Computed values

| compound | space group | system | theory | remark | result |
|---|---|---|---|---|---|
| Al2Ti | Cmmm | randomly placed Ti vacancies, 6.2 per 100 lattice sites, or 19% of the Ti sites, atoms at rest, averaged over directions | PBEsol + Kubo-Greenwood | not checked against measurements | residual (zero-temperature) resistivity 137 μΩ cm; ratio of residual resistivity ρ0 to defect content 22 μΩ cm per % of sites |
| In-Zn-O in the amorphous phase (In:Zn at. ratio 5:1) | - | In atom (bonded to 5 O; 3.91 Å from the defect) at interstitial H (charge +1; as a hydroxyl; nearest metals Zn at 2.2 Å, In at 2.5 Å, In at 2.5 Å, Zn at 2.7 Å and In at 2.8 Å) | HSE06 on r²SCAN geometries | such values missed their lab check, which had only other elements; a learned potential made the glass | ¹¹⁵In quadrupolar coupling constant C_Q -196 MHz |
| zinc-blende Si0.5Ge0.5 | - | P-vacancy pair (P(Ge)–v(Si)), an ordered alloy, charge 0, spin 1/2, about Cs symmetry, nucleus: Si with 4 Ge at 2.40 to 2.41 Å, 6.1 Å from the atom with the most spin, mean of 2 alike | DD-PBE0 on HSE06 geometries | the isotropic part lacks core polarization | A_iso(²⁹Si) -11.7 MHz; b(²⁹Si) (A∥ = a + 2b) -2.43 MHz |
| isolated neutral N–Ti atom pair | - | lowest electronic state found, relative to the separate atoms | scalar-relativistic PBE0 | not checked against measurements | interaction energy ΔE_int at 0.35 Å 962.5 eV; interaction energy ΔE_int at 0.4 Å 697.4 eV; interaction energy ΔE_int at 0.45 Å 518.5 eV; interaction energy ΔE_int at 0.5 Å 386.6 eV; interaction energy ΔE_int at 0.6 Å 210.6 eV; interaction energy ΔE_int at 0.7 Å 114.1 eV |
| the aqueous oxidation of the Si-H bond of Si(SiH3)3-H (a cluster model of silicon) by HO2⁻ | - | 3 further explicit waters, etchant at 1 mol/L, multistep oxidation | ωB97M-V/SMD//B3LYP-D4 | this method missed its lab check | reactant-complex free energy at 25 °C, referenced to the free reactants 20.2 kJ mol⁻¹; free energy of the Si–O bond-forming transition state TS1 relative to the isolated reactants at 25 °C 32.9 kJ mol⁻¹; ΔGIM relative to the sum of the isolated reactants (adduct intermediate, T = 25 °C) 23.1 kJ mol⁻¹; ΔGPC relative to isolated reactants (T = 25 °C) -405.3 kJ mol⁻¹ |
| H2 on Al/Sc-terminated Al3Sc(111) with 13.8 preadsorbed N atoms/nm² | - | 1.16 nm² cell | RPBE//rev-vdW-DF2 | the same calculation in rev-vdW-DF2 missed its lab check on clean surfaces; the surface itself rearranges; the layer rearranges into a lower form than its reference; the layer is metastable; it binds differently on the clean surface | shift in adsorption energy vs. the clean surface (positive if weaker) 0.10 eV |
| La3Pt4Zn4 | Immm, No. 71 | r2SCAN structure, axes a < b < c | r²SCAN + spin-orbit coupling + Boltzmann transport with a constant mean free path | not checked against measurements | transverse orbital magnetoresistance ratio averaged over three axes for field times mean free path of 100 T nm 1.8 %; transverse orbital magnetoresistance ratio averaged over three axes for field times mean free path of 1000 T nm 52 %; longitudinal orbital MR (three-axis average, field × mean free path = 100 T nm) 0.76 %; longitudinal orbital MR (three-axis average, field × mean free path = 1000 T nm) 16 % |
| the gas-phase reaction Se(iPr)2 → Se(iPr) + iPr | - | - | ωB97M(2)//PBE0-D3(BJ) | - | bond dissociation enthalpy, ΔH_298 272.5 kJ mol⁻¹ |
| Cu at the Σ5 (210)[001] symmetric tilt grain boundary in fcc Ir | - | substituting for Ir, 3.03 solute atoms per nm² | LAK + Landauer transport | the same calculation in r2SCAN missed its lab check on pure metals' clean boundaries; may not be converged | solute-induced increase in specific grain boundary resistance 0.301 fΩ m²; RA 0.786 fΩ m²; average electron reflection coefficient 61.3 %; specific Landauer conductance (per unit area) 0.7804 ×10¹⁵ S/m² |
| isolated neutral Cl–Cr atom pair | - | lowest electronic state found, classical scattering by the repulsive part of the potential, Cr striking Cl at rest, by laboratory energy | scalar-relativistic r²SCAN | not checked against measurements | nuclear contribution to the stopping cross section at 247 eV 374 eV Å²; nuclear contribution to the stopping cross section at 740 eV 664 eV Å²; nuclear contribution to the stopping cross section at 2467 eV 1100 eV Å²; nuclear contribution to the stopping cross section at 7400 eV 1500 eV Å² |
| gas-phase dissociative ionization e⁻ + Cu(OMe) → Cu⁺ + OCH3 + 2 e⁻ | - | - | B2GP-PLYP-D3(BJ)//ωB97X-D3(BJ) | not checked against measurements | 0 K thermochemical threshold energy 10.33 eV |
| Hf substituting for W adjacent to V_Se in free-standing monolayer 2H-WSe2 | - | - | rev-vdW-DF2 | - | preferred charge state when the Fermi level lies at the middle of the band gap -1 e |
| the gas-phase ligand exchange TiBr4 + Al(C2H5)3 → Ti(C2H5)Br3 + Al(C2H5)2Br | - | - | ωB97M-V//ωB97X-D3(BJ) | - | ratio of the Eckart tunneling-corrected to the uncorrected rate constant for the highest TS at 100 °C 1; ratio of the Eckart tunneling-corrected to the uncorrected rate constant for the highest TS at 200 °C 1; ratio of the Eckart tunneling-corrected to the uncorrected rate constant for the highest TS at 300 °C 1; ratio of the Eckart tunneling-corrected to the uncorrected rate constant for the highest TS at 400 °C 1 |
| transition state of the gas-phase reaction Si(CH3)3(OCH3) + cyclo[NHSiH2NHSiH2] → Si(CH3)3(cyclo[NSiH2NHSiH2]) + CH3OH | - | singlet path; second reactant: a molecular model of a silazane ring of two Si; surface modeled: silicon nitride | ωB97X-D3(BJ) | - | breaking Si–O bond length 2.06 angstrom; bond order (Mayer) of the Si–O bond undergoing cleavage 0.54; breaking H–N bond length 1.16 angstrom; bond order (Mayer) of the H–N bond undergoing cleavage 0.56; length of the forming Si–N bond 1.90 angstrom; MBO of the forming Si–N bond 0.73 |
| interstitial H in amorphous In-Ga-Zn oxide (In:Ga:Zn = 2:1:3) | - | mean over sites | DD-PBE0 | a learned potential made the glass; not checked against measurements; in r2SCAN it would probably ionise first at some sites | ΔE‡ of the lowest-barrier H hop among metals, defect charge -1 0.79 eV |
| decomposition of surface-bound cyclo[CH(SiH3)CHCHCHCH] to surface cyclopentadienyl and surface SiH3 on TaSi2(10-12) terminated by Si | - | - | RPBE//rev-vdW-DF2 | - | transition-state energy referenced to the vapour-phase reactant 0.29 eV |
| Sn-doped Si (Fd-3m, 9.2×10²⁰ cm⁻³, 1.85 at.% substitutional Sn) | - | periodic array of neutral dopants, at the undoped r2SCAN lattice, no spin-orbit coupling | r²SCAN | the same calculation in HSE06 missed its lab check | calculated ΔEg on doping (host-like band edges) -0.059 eV |
| hydrogenated amorphous silicon carbonitride (SiCN:H) with 21% H (modelled as Si46N32C26H28) | - | one CO2 molecule, at one cell's bottleneck, centred 1.41 Å from the nearest atom of the undisturbed glass, closest contact C to H 1.91 Å | transition-state theory on r²SCAN+rVV10 | not checked against measurements; the glass is a bond-switching model; for the intact gas, which may also react with the glass; the gas reacts beyond the saddle; uncertain by an order of magnitude or more; a real film may be far more permeable | log_10 of the 25 °C dilute-gas permeability through that cell, expressed in mol s⁻¹ m⁻¹ Pa⁻¹ -52.5; log_10 of the 200 °C dilute-gas permeability through that cell, expressed in mol s⁻¹ m⁻¹ Pa⁻¹ -39.1; log_10 of the 400 °C dilute-gas permeability through that cell, expressed in mol s⁻¹ m⁻¹ Pa⁻¹ -32.2 |
| adsorbate-free (111) surface of CoSi2 with Si/Co/Si as its top three atomic layers | - | surface Co atom (bonded to 7 Si, and to Cl of the adsorbate; 0.5 Å below the adsorbate-free surface's top heavy atom) beside reacted ZrCl4 (split into Cl3Zr (on Co and Si) and Cl (on Co and Si)), coverage 0.91 per nm² | PBEsol ΔSCF on r²SCAN+rVV10 geometries | its lab check passed, but had no case like this; its calibration, in a metal, may not carry over; other products may be lower | Fermi-referenced Co 2p3/2 XPS binding energy calibrated to a single measured peak 778.34 eV |
| SiH3CH2CHCH2(ads) on CoSi(100) with Co/Si termination | - | - | rev-vdW-DF2 | some starts fell apart, so it may be short-lived | d_max(Si-H) within the adsorbate 1.84 angstrom |
| BiF2 + F channel of gas-phase BiF3 dissociation | - | - | PBE0-D3(BJ)//ωB97X-D3(BJ) | not checked against measurements | bond dissociation energy at 0 K 4.30 eV |
| In-Zn-O in the amorphous phase (In:Zn at. ratio 1:2) | - | O atom (bonded to 1 In and 3 Zn; 3.63 Å from the defect) at an O vacancy (charge +2; the missing O was bonded to 2 In and 2 Zn; nearest metals In at 2.2 Å, Zn at 2.3 Å, Zn at 2.4 Å, In at 2.6 Å and Zn at 3.4 Å) | r²SCAN | such values missed their lab check; a learned potential made the glass; includes a lasting rearrangement of the glass | ¹⁷O quadrupolar coupling constant C_Q 2.83 MHz; electric-field-gradient (EFG) asymmetry η 0.18 |
| a single Ru adatom at a B step (with a triangular microfacet), with Cu in every third site of its edge, of Ru(0001) | - | - | transition-state theory on r²SCAN+rVV10 with PBEsol's prefactor | this method missed its lab check on barriers; the program warned about an electronic state; functionals disagree on its spin; the slab's magnetism may be an artefact; the added element's arrangement is assumed | Γ_hop per path for step descent at 25 °C 0.12 s⁻¹; Γ_hop per path for step descent at 100 °C 57 s⁻¹; Γ_hop per path for step descent at 250 °C 66000 s⁻¹; Γ_hop per path for step descent at 400 °C 3.3e+06 s⁻¹ |
| baddeleyite-type HfO2 | - | C at an interstitial site, net spin 1 μB at charge -3 and 0 μB at charge -4, in a metastable form at charge -4 | HSE | one charge is never the lowest (negative U); the same atoms are lower as another defect | mass-weighted atomic displacement between the relaxed -3 and -4 charge states 7.72 amu^½ Å; maximum atomic displacement between charge states -3 and -4 0.46 angstrom |
| PdF4 | Fdd2, No. 43 | - | RPBE//rev-vdW-DF2 | not checked against measurements; counts from a falsely ferromagnetic state of an element | ΔfH at T = 298 K, harmonic, referenced to Pd(s) + F2(g) at p(F2) = 1 bar -1.063 eV per atom |
| NbNiTe5 | Cmcm, No. 63 | r2SCAN structure, axes a < b < c | r²SCAN + spin-orbit coupling + Boltzmann transport with a constant mean free path | the same calculation in r2SCAN missed its lab check; without dispersion, so weakly bound layers or chains may lie too far apart; so anisotropic that a polycrystal's value can lie far from the mean | nH(295 K) from the magnitude of the mean Hall coefficient 0.684 ×10²² cm⁻³; Hall mobility μH at 295 K per nanometer of mean free path 2.26 cm²/(V s) |
| the gas-phase dissociation GaCl(NH2)2 → Ga(NH2)2 + Cl | - | - | ωB97M-V//ωB97X-D3(BJ) | not checked against measurements | bond dissociation energy at 0 K 4.58 eV |
| first-order saddle point on the gas-phase ligand-exchange pathway from MoO2F2 + Zn(C2H5)2 to MoO2(C2H5)F + Zn(C2H5)F | - | singlet path | ωB97X-D3(BJ) | - | breaking Mo–F bond length 1.85 angstrom; bond order (Mayer) of the Mo–F bond undergoing cleavage 0.82; breaking Zn–C bond length 1.99 angstrom; bond order (Mayer) of the Zn–C bond undergoing cleavage 0.87; length of the forming Mo–C bond 3.05 angstrom; MBO of the forming Mo–C bond 0.17 |
| amorphous SiO2 with 4.1 OH/nm² | - | reaction O-H* + MoO2Cl2 → O-MoO2Cl* + HCl at a full inhibitor layer of 1,2,4-triazole (bound by triazole + OH* → C2H2N3* + H2O; 3.4 per nm²), 1.45 nm² cell, gas at 10 Pa | transition-state theory on optB88-vdW//r²SCAN+rVV10 | not checked against measurements; one patch of a glass that a learned potential made; the slab has a lower form; with estimated vibrations | lg(k/s⁻¹) for the reaction starting from the adsorbed state, 400 °C -5.3 |
| native oxide of molybdenum, modeled as amorphous MoO3 with 4.1 OH per nm² | - | reaction O-H* + butanal → O-(butanal·H)*, 1.46 nm² cell | r²SCAN+rVV10 | this method missed its lab check on barriers; from a constrained structure, not a true saddle; one patch of a glass that a learned potential made | barrier height measured from the adsorbed state 0.52 eV; transition-state energy relative to the separated reactants -0.55 eV |
| clean Si0.25Ge0.75(001)-2×1 | - | band of the umbrella of SiH3 bonded to Si (one mode per cell) at the reacting site after the step SiH4(g) → SiH3* + H* (at the two atoms of one dimer (bare Si and bare Si)), 2.5 nm² cell | GGA-PBEsol | the product may have lower forms | harm. freq. 805 1/cm |
| gaseous TiF(NH2) | - | name: amidofluorotitanium | r²SCAN-D4//ωB97X-D3(BJ) | the singlet is spin-contaminated, so the true gap is probably about twice this | Eel(S = 0) − Eel(S = 1) 0.42 eV |